amorphous InGaZnO4 (cooled at 3 K/ps), O atom (bonded to 1 In, 1 Ga and 2 Zn at 1.89 to 2.16 Å), defect-free, quenched sample 4
functional: LAK on r²SCAN geometries
remark: such values missed their lab check; a learned potential made the glass
¹⁷O C_Q: -2.51 MHz